According to r2SCAN+rVV10, bare W(100) following fluorine adsorption, 30.0 × 10¹⁴ cm⁻² F added (0.80 nm² cell) (remark: a rebuilt layer, which a real surface needn't reach; from a provisional projection; r2SCAN+rVV10's magnetism here may be an artefact) has a mean ICOHP per F–W bond, added F with 2 W neighbours of -3.00 eV and an ICOBI-derived mean bond order of F–W bonds formed by added F having 2 W in the first coordination shell of 0.32.